First-principles data

TiTaC (R-3m), isolated Cu solute atom; DFT-r2SCAN; Cu solution energy E_sol 2.12 eV; solution enthalpy ΔH_sol of Cu at the solid solubility limit 2.30 eV; change in crystal volume on incorporating a single copper impurity -2.5 Å³; change in heat of solution ΔH_sol on going from the elemental reference to saturation 0.18 eV
HfTiTaC2N (P63mc), isolated Cu solute atom; DFT-r2SCAN; Cu solution energy E_sol 2.63 eV; solution enthalpy ΔH_sol of Cu at the solid solubility limit 2.63 eV; change in crystal volume on incorporating a single copper impurity -2.4 Å³; change in heat of solution ΔH_sol on going from the elemental reference to saturation 0.00 eV
W3MoC4 (Fmm2), isolated Cu solute atom; DFT-r2SCAN; Cu solution energy E_sol 4.10 eV; solution enthalpy ΔH_sol of Cu at the solid solubility limit 4.10 eV; change in crystal volume on incorporating a single copper impurity -0.8 Å³; change in heat of solution ΔH_sol on going from the elemental reference to saturation 0.00 eV
Ta4CN3 (P-6m2), isolated Cu solute atom; DFT-r2SCAN; Cu solution energy E_sol 2.13 eV; solution enthalpy ΔH_sol of Cu at the solid solubility limit 2.13 eV; change in crystal volume on incorporating a single copper impurity -1.5 Å³; change in heat of solution ΔH_sol on going from the elemental reference to saturation 0.00 eV
TiTaC2 (R-3m), isolated Cu solute atom; DFT-r2SCAN; Cu solution energy E_sol 2.51 eV; solution enthalpy ΔH_sol of Cu at the solid solubility limit 2.51 eV; change in crystal volume on incorporating a single copper impurity 8.1 Å³; change in heat of solution ΔH_sol on going from the elemental reference to saturation 0.00 eV
Nb3MoCrSiB2 (Fmm2), isolated Cu solute atom; DFT-r2SCAN; Cu solution energy E_sol 1.11 eV; solution enthalpy ΔH_sol of Cu at the solid solubility limit 1.16 eV; change in crystal volume on incorporating a single copper impurity 0.0 Å³; change in heat of solution ΔH_sol on going from the elemental reference to saturation 0.05 eV
FeIr3 (Pm-3m), isolated Cu solute atom; DFT-r2SCAN; Cu solution energy E_sol 0.27 eV; solution enthalpy ΔH_sol of Cu at the solid solubility limit 0.27 eV; change in crystal volume on incorporating a single copper impurity -2.0 Å³; change in heat of solution ΔH_sol on going from the elemental reference to saturation 0.00 eV
NpCoC (P42/mmc), dilute Cu solute; DFT-r2SCAN; Cu solution energy E_sol 0.14 eV; solution enthalpy ΔH_sol of Cu at the solid solubility limit 0.16 eV; change in crystal volume on incorporating a single copper impurity 1.0 Å³; change in heat of solution ΔH_sol on going from the elemental reference to saturation 0.02 eV
Hf4ZrC4N (C2/m), isolated Cu solute atom; DFT-r2SCAN; Cu solution energy E_sol 2.26 eV; solution enthalpy ΔH_sol of Cu at the solid solubility limit 2.34 eV; change in crystal volume on incorporating a single copper impurity 10.6 Å³; change in heat of solution ΔH_sol on going from the elemental reference to saturation 0.08 eV
TiReCo2 (Fm-3m), isolated Cu solute atom; DFT-r2SCAN; Cu solution energy E_sol -0.38 eV; solution enthalpy ΔH_sol of Cu at the solid solubility limit -0.38 eV; change in crystal volume on incorporating a single copper impurity -3.2 Å³; change in heat of solution ΔH_sol on going from the elemental reference to saturation 0.00 eV
V4WSi3 (I4/mcm), isolated Cu solute atom; DFT-r2SCAN; Cu solution energy E_sol 0.76 eV; solution enthalpy ΔH_sol of Cu at the solid solubility limit 0.77 eV; change in crystal volume on incorporating a single copper impurity -3.9 Å³; change in heat of solution ΔH_sol on going from the elemental reference to saturation 0.01 eV
TaV3C (Pnma), isolated Cu solute atom; DFT-r2SCAN; Cu solution energy E_sol 1.13 eV; solution enthalpy ΔH_sol of Cu at the solid solubility limit 1.13 eV; change in crystal volume on incorporating a single copper impurity -0.7 Å³; change in heat of solution ΔH_sol on going from the elemental reference to saturation 0.00 eV
Ti2TaMoC4 (P63/mmc), dilute Cu solute; DFT-r2SCAN; Cu solution energy E_sol 2.72 eV; solution enthalpy ΔH_sol of Cu at the solid solubility limit 2.72 eV; change in crystal volume on incorporating a single copper impurity 8.9 Å³; change in heat of solution ΔH_sol on going from the elemental reference to saturation 0.00 eV
ScHf2ZrC2N2 (R-3m), isolated Cu solute atom; DFT-r2SCAN; Cu solution energy E_sol 2.81 eV; solution enthalpy ΔH_sol of Cu at the solid solubility limit 2.81 eV; change in crystal volume on incorporating a single copper impurity 0.5 Å³; change in heat of solution ΔH_sol on going from the elemental reference to saturation 0.00 eV
Sc3Ti5N8 (R-3m), isolated Cu solute atom; DFT-r2SCAN; Cu solution energy E_sol 1.56 eV; solution enthalpy ΔH_sol of Cu at the solid solubility limit 1.56 eV; change in crystal volume on incorporating a single copper impurity 1.5 Å³; change in heat of solution ΔH_sol on going from the elemental reference to saturation 0.00 eV
tantalum nitride (TaN) (P63/mmc), isolated Cu solute atom; DFT-r2SCAN; Cu solution energy E_sol 2.44 eV; solution enthalpy ΔH_sol of Cu at the solid solubility limit 2.44 eV; change in crystal volume on incorporating a single copper impurity -1.7 Å³; change in heat of solution ΔH_sol on going from the elemental reference to saturation 0.00 eV
Zr4SiCN4 (R3m), isolated Cu solute atom; DFT-r2SCAN; Cu solution energy E_sol 1.29 eV; solution enthalpy ΔH_sol of Cu at the solid solubility limit 1.48 eV; change in crystal volume on incorporating a single copper impurity 1.7 Å³; change in heat of solution ΔH_sol on going from the elemental reference to saturation 0.19 eV
W3B4 (P-4m2), isolated Cu solute atom; DFT-r2SCAN; Cu solution energy E_sol 0.62 eV; solution enthalpy ΔH_sol of Cu at the solid solubility limit 0.62 eV; change in crystal volume on incorporating a single copper impurity -2.6 Å³; change in heat of solution ΔH_sol on going from the elemental reference to saturation 0.00 eV
α-Zr (P63/mmc), dilute Cu solute; DFT-r2SCAN; Cu solution energy E_sol 0.54 eV; solution enthalpy ΔH_sol of Cu at the solid solubility limit 0.92 eV; change in crystal volume on incorporating a single copper impurity -13.2 Å³; change in heat of solution ΔH_sol on going from the elemental reference to saturation 0.38 eV
Ti2NbB4 (Imm2), isolated Cu solute atom; DFT-r2SCAN; Cu solution energy E_sol 1.88 eV; solution enthalpy ΔH_sol of Cu at the solid solubility limit 1.98 eV; change in crystal volume on incorporating a single copper impurity 8.6 Å³; change in heat of solution ΔH_sol on going from the elemental reference to saturation 0.10 eV
FeCoB2 (Pmc21), isolated Cu solute atom; DFT-r2SCAN; Cu solution energy E_sol 0.40 eV; solution enthalpy ΔH_sol of Cu at the solid solubility limit 0.40 eV; change in crystal volume on incorporating a single copper impurity 1.5 Å³; change in heat of solution ΔH_sol on going from the elemental reference to saturation 0.00 eV
Zr21Si6C6N22 (P-3m1), dilute Cu solute; DFT-r2SCAN; Cu solution energy E_sol 2.11 eV; solution enthalpy ΔH_sol of Cu at the solid solubility limit 2.31 eV; change in crystal volume on incorporating a single copper impurity -1.5 Å³
ZrTi2N3 (Immm), isolated Cu solute atom; DFT-r2SCAN; Cu solution energy E_sol 1.23 eV; solution enthalpy ΔH_sol of Cu at the solid solubility limit 1.23 eV; change in crystal volume on incorporating a single copper impurity 1.2 Å³; change in heat of solution ΔH_sol on going from the elemental reference to saturation 0.00 eV
D019 WIr3, isolated Cu solute atom; DFT-r2SCAN; Cu solution energy E_sol -0.19 eV; solution enthalpy ΔH_sol of Cu at the solid solubility limit -0.19 eV; change in crystal volume on incorporating a single copper impurity -2.3 Å³; change in heat of solution ΔH_sol on going from the elemental reference to saturation 0.00 eV